Crystal  System  Theory  Remark  Result
HfCp(NMe2)3 adsorbed on hydroxylated monoclinic HfO2(001), with 7.6 bridging OH per nm²  coverage 0.95 per nm², intact  rev-vdW-DF2//r2SCAN+rVV10  not checked against measurements; partly dissociated, with a bond stretched by over 18%; at best metastable, as a reacted form is lower in r2SCAN+rVV10  adsorption energy (negative if bound) -0.88 eV
1,3-CHD on Mo(110) with 10.7 preadsorbed CO per nm²  1.12 nm² cell, chd: 1,3-cyclohexadiene  r2SCAN+rVV10//rev-vdW-DF2  the same calculation in rev-vdW-DF2 missed its lab check on clean surfaces  adsorption energy (negative if bound) -0.60 eV
CH$_{3}$CH$_{2}$OH on acac-precovered Ir(111) (3.1 acac/nm²)  1.61 nm² cell, acac: acetylacetonate  rev-vdW-DF2  this method missed its lab check on clean surfaces; the layer has a lower arrangement that the search missed; the search may have missed a lower arrangement of the layer  adsorption energy (negative if bound) -0.49 eV
TaBr5 adsorbed on Al-terminated Al3Ta(110) precovered with 3.6 CH3CH(CH2)CH3 per nm²  1.4 nm² cell  r2SCAN+rVV10//rev-vdW-DF2  the same calculation in rev-vdW-DF2 missed its lab check on clean surfaces  adsorption energy (negative if bound) -0.57 eV
SiH2(NEt2)2 adsorbed on Si(111), with one Cl on each top Si atom  coverage 0.65 per nm², intact  RPBE-D3//r2SCAN+rVV10  not checked against measurements; the gap nearly closes, so it's sensitive to the cell and method  adsorption energy (negative if bound) -0.53 eV
Co(EtCp)2 adsorbed on Si-terminated CoSi2(111) precovered with 2.7 N(CH3)2 per nm²  1.49 nm² cell  rev-vdW-DF2  this method missed its lab check on clean surfaces  adsorption energy (negative if bound) -1.39 eV
InMe3 adsorbed on α-cristobalite SiO2(101) with 4.9 Si-H per nm²  coverage 0.61 per nm², intact  RPBE-D3//r2SCAN+rVV10  not checked against measurements  adsorption energy (negative if bound) -0.46 eV
SiHCl$_{3}$/GaN(0001) with OH and H$_{2}$O on the top-layer Ga atoms in a 3:1 ratio  coverage 0.95 per nm², intact  rev-vdW-DF2//r2SCAN+rVV10  not checked against measurements; the slab has an unscreened polarization field; the surface is metastable, as it has a lower form; at best metastable, as a reacted form is lower in r2SCAN+rVV10  adsorption energy (negative if bound) -0.34 eV
RuF₅ adsorbed on Ru(0001) with an O precoverage of 9.8 nm⁻²  1.02 nm² cell  r2SCAN+rVV10//rev-vdW-DF2  the same calculation in rev-vdW-DF2 missed its lab check on clean surfaces  adsorption energy (negative if bound) -2.61 eV
ZrCl4 adsorbed on bare tetragonal W2N(001), of the β-Mo2N type  coverage 0.68 per nm², intact  r2SCAN+rVV10  this method missed its lab check; the surface is metastable, as it has a lower form  adsorption energy (negative if bound) -5.06 eV
CH$_{3}$N(CH$_{3}$)CHCH$_{2}$ adsorbate on Ni$_{2}$Al$_{3}$(10$\bar{1}$1), Al-terminated  -  optB88-vdW//rev-vdW-DF2  the same calculation in rev-vdW-DF2 missed its lab check  adsorption energy (negative if bound) -2.30 eV; formation energy (against CH4(g), NH3(g) and H2(g)) 2.07 eV
SiCl$_{3}$I–NiSi(010) adsorption system (nickel/silicon surface termination, Miller indices in the b < a < c setting)  -  r2SCAN+rVV10//rev-vdW-DF2  the same calculation in rev-vdW-DF2 missed its lab check  adsorption energy (negative if bound) -0.68 eV; formation energy (against HCl(g), SiH4(g), HI(g) and H2(g)) -3.82 eV
PH$_{3}$/α-Al$_{2}$O$_{3}$(1$\bar{1}$02) (clean surface)  coverage 0.82 per nm², intact  r2SCAN+rVV10  not checked against measurements  adsorption energy (negative if bound) -0.89 eV
Rh(hfac)(CO)2 adsorbed on Rh(211) precovered with 11.2 B per nm²  1.78 nm² cell, hfac: hexafluoroacetylacetonate  RPBE//rev-vdW-DF2  the same calculation in rev-vdW-DF2 missed its lab check on clean surfaces  adsorption energy (negative if bound) -0.55 eV
MoOBr adsorbed on O-precovered (11.8 nm⁻²) Si-terminated Mo$_{3}$Si(110)  1.35 nm² cell  rev-vdW-DF2  this method missed its lab check on clean surfaces; the surface itself rearranges; the layer rearranges into a higher form than its reference, and a lower one may exist; the layer has a lower arrangement that the search missed  adsorption energy (negative if bound) -4.69 eV; change in adsorption energy from the clean surface (positive if weaker) 0.58 eV
OH adsorbed on fluorinated MgO(111), with 13.1 bridging F per nm²  coverage 1.09 per nm², intact  rev-vdW-DF2//r2SCAN+rVV10  not checked against measurements  adsorption energy (negative if bound) -0.10 eV
acetylacetone (enol) adsorbed on amorphous Si3N4 with 4.3 F and 4.3 NH per nm²  coverage 0.86 per nm², intact  HSE06-D3//r2SCAN+rVV10  not checked against measurements; one small patch, and a learned potential made the glass; the surface is metastable, as it has a lower form  adsorption energy (negative if bound) -0.85 eV
CH$_{3}$(ads) on TiSi$_{2}$(111) (C54 phase, Si-terminated, precovered with C$_{6}$H$_{6}$ at 1.7 × 10¹⁴ cm⁻²)  1.82 nm² cell  RPBE//rev-vdW-DF2  the same calculation in rev-vdW-DF2 missed its lab check on clean surfaces  adsorption energy (negative if bound) -1.73 eV
Co(CH$_{2}$CHCH$_{2}$)(CO)$_{3}$_ad on the CoSi(100) facet terminated by both Co and Si and already bearing CH$_{2}$CHCH$_{2}$ at a surface density of 2.6 nm⁻²  1.56 nm² cell  rev-vdW-DF2  this method missed its lab check on clean surfaces  adsorption energy (negative if bound) -1.55 eV
Ta(NtBu)(NEt2)3 adsorbed on hydroxylated β-Ga2O3(010), with 5.8 terminal OH and 5.8 bridging OH per nm²  coverage 0.49 per nm², intact  rev-vdW-DF2//r2SCAN+rVV10  not checked against measurements; at best metastable, as a reacted form is lower in r2SCAN+rVV10  adsorption energy (negative if bound) -0.98 eV
CH$_{4}$_ad on the IrAl(110) facet terminated by both Al and Ir and already bearing CH$_{3}$ at a surface density of 7.8 nm⁻²  1.02 nm² cell  r2SCAN+rVV10//rev-vdW-DF2  the same calculation in rev-vdW-DF2 missed its lab check on clean surfaces  adsorption energy (negative if bound) -0.12 eV; change in adsorption energy from the clean surface (positive if weaker) 0.02 eV
SiH$_{3}$Cl adsorbate on the Si-terminated (011) surface of PtSi (axis setting b < a < c) precovered with 17.7 Pt atoms per nm²  1.58 nm² cell  rev-vdW-DF2  this method missed its lab check on clean surfaces; an adsorbed state may be short-lived; it may split as it lands  adsorption energy (negative if bound) -0.56 eV
SiHCl3 adsorbed on Ni-terminated δ-Ni2Si(100) (axes b < a < c) precovered with 5.7 CO per nm²  1.05 nm² cell  RPBE//rev-vdW-DF2  the same calculation in rev-vdW-DF2 missed its lab check on clean surfaces; the layer rearranges into a higher form than its reference, and a lower one may exist; it may split as it lands  adsorption energy (negative if bound) 0.82 eV
Mo(CO)₆ on fluorinated rutile TiO₂(110) (5.2 terminal F and 5.2 bridging F per nm²)  coverage 0.87 per nm², intact  r2SCAN+rVV10  not checked against measurements; the gap nearly closes, so it's sensitive to the cell and method; depends on the slab's thickness; the surface is metastable, as it has a lower form  adsorption energy (negative if bound) -0.50 eV